Calculated properties

formula & space group & system & functional & electronic DOS in a window of about ±0.2 eV centered on the Fermi energy [states/eV per atom] \\
\hline
SrMg4 & I4/m & (110) surface, 10.2 Å film & HISS & 0.649 \\